formula, system, functional, remark, result
5-atom titanium cluster on the (111) surface of platinum, "most stable structure located, not reacted with the substrate", PBEsol, "the same calculation in r2SCAN+rVV10 missed its lab check; a larger cell may hold a lower, longer shape", "Eb/n relative to isolated adatoms (positive = attractive) -0.81 eV; ΔE per atom relative to bulk metal -0.72 eV; average binding energy per atom of the supported cluster, free-atom reference (positive = bound) 6.55 eV"
a 3-atom In cluster on bare NiAl(110), "lowest form found, unreacted with the surface", RPBE, the same calculation in r2SCAN+rVV10 missed its lab check, "Eb/n relative to isolated adatoms (positive = attractive) 0.03 eV; reaction energy for cluster(N) → cluster(N−1) + isolated adatom, all adsorbed 0.06 eV; average binding energy per atom of the supported cluster, free-atom reference (positive = bound) 2.22 eV"
Ru_4/m-WO3(001) (clean surface), "most stable structure located, not reacted with the substrate", PBEsol, the same calculation in r2SCAN+rVV10 missed its lab check; the flat form isn't level, "Eb/n relative to isolated adatoms (positive = attractive) 1.07 eV; ΔE per atom relative to bulk metal 2.31 eV; average binding energy per atom of the supported cluster, free-atom reference (positive = bound) 5.46 eV; energy required to break up into separate 2- and 2-atom clusters on the surface 1.86 eV"
Re_2 on clean Si(100)-p(2×2) with buckled dimers, "energetically lowest form found, including reactive binding to the surface", rev-vdW-DF2, "the same calculation in r2SCAN+rVV10 missed its lab check; an atom lies within the surface; the lowest form lies wholly beneath the top layer; another search's cluster is lower in this method; it reacts with the surface, and a lower structure may well be missing", "Eb/n relative to isolated adatoms (positive = attractive) -0.98 eV; ΔE per atom relative to bulk metal 1.35 eV; average binding energy per atom of the supported cluster, free-atom reference (positive = bound) 6.73 eV"
cluster of 3 Fe atoms on the bare RuO2(110) surface, "most stable structure located, not reacted with the substrate", RPBE, the same calculation in r2SCAN+rVV10 missed its lab check; rests on an intact structure that is metastable against reacting with the surface; the slab's magnetism may be an artefact, "Eb/n relative to isolated adatoms (positive = attractive) 0.09 eV; reaction energy for cluster(N) → cluster(N−1) + isolated adatom, all adsorbed 0.38 eV; ΔE per atom relative to bulk metal 0.84 eV; average binding energy per atom of the supported cluster, free-atom reference (positive = bound) 3.43 eV"
Mn_4 on α-cristobalite SiO2(101) with 4.9 F/nm², "most stable structure located, not reacted with the substrate", r2SCAN+rVV10, this method missed its lab check; rests on an intact structure that is metastable against reacting with the surface; the flat form isn't level, "Eb/n relative to isolated adatoms (positive = attractive) 1.04 eV; reaction energy for cluster(N) → cluster(N−1) + isolated adatom, all adsorbed 1.61 eV; average binding energy per atom of the supported cluster, free-atom reference (positive = bound) 1.19 eV; energy required to break up into separate 2- and 2-atom clusters on the surface 2.03 eV"
supported Sb cluster (4 atoms) on clean TiO2(110) in the rutile structure, "most stable structure located, not reacted with the substrate", PBEsol, the same calculation in r2SCAN+rVV10 missed its lab check; depends on the slab's thickness, "Eb/n relative to isolated adatoms (positive = attractive) 1.10 eV; reaction energy for cluster(N) → cluster(N−1) + isolated adatom, all adsorbed 1.35 eV; average binding energy per atom of the supported cluster, free-atom reference (positive = bound) 2.71 eV; energy required to break up into separate 2- and 2-atom clusters on the surface 2.23 eV"
"Cu_2/θ-TaN(0001):NH (1 ML, on the next N sites)", "most stable structure located, not reacted with the substrate", r2SCAN+rVV10, this method missed its lab check; the program warned about an electronic state; the slab's magnetism may be an artefact; an idealized termination, "Eb/n relative to isolated adatoms (positive = attractive) 0.09 eV; reaction energy for cluster(N) → cluster(N−1) + isolated adatom, all adsorbed 0.17 eV"
4-atom zinc cluster on the (100) surface of copper, "most stable structure located, not reacted with the substrate", PBEsol, "the same calculation in r2SCAN+rVV10 missed its lab check; a larger cell may hold a lower, longer shape", "Eb/n relative to isolated adatoms (positive = attractive) 0.11 eV; reaction energy for cluster(N) → cluster(N−1) + isolated adatom, all adsorbed 0.12 eV; ΔE per atom relative to bulk metal -0.16 eV; average binding energy per atom of the supported cluster, free-atom reference (positive = bound) 1.74 eV; energy required to break up into separate 2- and 2-atom clusters on the surface 0.13 eV"
supported Re_6 cluster on a single layer of MoSe2, "most stable structure located, not reacted with the substrate", HSE06+D3(BJ)//r2SCAN+rVV10, the same calculation in r2SCAN+rVV10 missed its lab check; rests on an intact structure that is metastable against reacting with the surface, Eb/n relative to isolated adatoms (positive = attractive) 3.05 eV; energy required to break up into separate 4- and 2-atom clusters on the surface 6.29 eV
6-atom manganese cluster on the (111) surface of iridium, "most stable structure located, not reacted with the substrate", RPBE, the same calculation in r2SCAN+rVV10 missed its lab check, "Eb/n relative to isolated adatoms (positive = attractive) 0.09 eV; reaction energy for cluster(N) → cluster(N−1) + isolated adatom, all adsorbed 0.17 eV; average binding energy per atom of the supported cluster, free-atom reference (positive = bound) 3.37 eV; energy required to break up into separate 4- and 2-atom clusters on the surface 0.36 eV; energy required to break up into separate 3- and 3-atom clusters on the surface 0.21 eV"
supported 2-atom Rh cluster on adsorbate-free C54-TiSi2(001), "energetically lowest form found, including reactive binding to the surface", r2SCAN+rVV10, "this method missed its lab check; may include a change of the surface itself; it reacts with the surface, and a lower structure may well be missing; the thin slab distorts; the surface is metastable, as it has a lower form", "Eb/n relative to isolated adatoms (positive = attractive) -0.05 eV; ΔE per atom relative to bulk metal -1.90 eV; average binding energy per atom of the supported cluster, free-atom reference (positive = bound) 7.69 eV"